| Crystal | System | Functional | Remark | Relaxed depth of the Xe that stays below the host's highest atom, negative above it [Å] | Distance from the Xe that stays to the nearest Si atom (after relaxing) [Å] | Number of ruptured slab bonds left unhealed between the remaining atoms after relaxation | Number of new slab bonds among the atoms that stay, after relaxing |
|---|---|---|---|---|---|---|---|
| clean Si(100)-p(2×2) with buckled dimers | one impact of a neutral 50 eV Xe atom, at normal incidence, lateral offsets 1.79 Å from Si at the top and 0.84 Å from Si 1.4 Å down from the top, surface at 0 K | r2SCAN molecular dynamics | not checked against measurements; a longer run might end differently; not converged with the k-mesh; one trajectory, not a mean | -1.4 | 3.99 | 13 | 18 |